We ran HSE06 (relaxed in HSE06) on the chlorine-on-oxygen substitutional defect in amorphous indium-gallium-zinc oxide (In:Ga:Zn molar ratio of 2:1:1) (remark: a learned potential made the glass; not checked against measurements; a lower hop is often missed; one hop doesn't show how mobile it is) and found that its site-to-site σ of the lowest single-hop barrier, Cl moving in charge state +1 is 0.68 eV.
We ran HSE06 on amorphous tin zinc oxide (Sn:Zn = 1:2 in atomic ratio) with interstitial hydrogen (remark: a learned potential made the glass; not checked against measurements; in r2SCAN it would probably ionise first at some sites) and found that its σ of the lowest single-hop E_m over sites (H transfer from metal to metal, charge -1) is 0.37 eV.